Simulation summary

At the optB86b-vdW level, a (100)-oriented surface of tetragonal WFe2Ni [No. 119] (t_film = 7.2 Å) shows a workfunction of 4.88 eV. At the GGA-PBEsol level, tetragonal Hf3Zr2CN4 [No. 139] shows a density of states within about 0.2 eV of the Fermi energy of 0.277 states/eV per atom, a GH of 174.8 GPa, an aggregate Young's modulus Y (VRH) of 431.8 GPa, an elastic tensor component C11 of 491.6 GPa, an elastic tensor component C12 of 213.2 GPa and an elastic tensor component C13 of 109.4 GPa. According to r2SCAN+SOC, tetragonal WSi [No. 129] has a density of states within about 0.4 eV of the Fermi energy of 0.255 states/eV per atom. According to HSE06, RbCo2Se2 [I4/mmm] has a magnetic moment per atom of 1.00 μB per atom. At the SCAN+rVV10 level, tetragonal BaSr2Zn [No. 99] shows a density of states within about 0.2 eV of the Fermi energy of 1.035 states/eV per atom. According to HSE06, orthorhombic Ni2Pt2Al3Si5 [No. 42] (remark: doubtful) has a density of states within about 0.4 eV of the Fermi energy of 0.204 states/eV per atom. At the PET-OMat-S (machine-learned potential) level, Ni4In2SnBi5 [P-42m] shows a heat of formation of 0.00 eV atom⁻¹. At the GGA-PBEsol level, a neutral interstitial O atom in monoclinic RuRh4 [No. 12] (supercell of 30 atoms) shows a density of states within about 0.4 eV of the Fermi energy of 1.151 states/eV per atom.